First-principles data

Compound; Symmetry; expt.; Functional; Bulk modulus [GPa]
CaWO4; I41/a; bulk modulus 77.28 GPa (tetragonal, 295 K, adiabatic, Hill average of single-crystal elastic constants); r2SCAN+D3; 88
zinc blende aluminum phosphide; No. 216; bulk modulus 95 GPa; optB88-vdW; 84
rhombohedral antimony; No. 166; bulk modulus 38.7 GPa (trigonal, single crystal, 298 K, Reuss value from single-crystal elastic constants); r2SCAN, Reuss's bound, as under hydrostatic pressure; 29
Mg₁₀Si₃O₁₈H₄; No. 34; Mg10Si3O18H4 (superhydrous phase B, Pnnm): bulk modulus 132.2 GPa (300 K, Birch-Murnaghan fit, pressure derivative fixed at 5.8, in situ X-ray diffraction); r2SCAN+D3; 156